| crystal | case | method | remark | relative energy with respect to the bulk rutile phase (P42/mnm) [meV per cation] | parent-crystal energy referenced to the bulk P42/mnm rutile phase [meV per cation] |
|---|---|---|---|---|---|
| substrate-free ultrathin film of anatase-type TiO2 (parent space group I41/amd, (101) orientation, 2 cation layers) | clean surface | PBEsol on r²SCAN+rVV10 geometries | not checked against measurements; these methods wrongly put other TiO2 phases below rutile | 250.2 | -63.4 |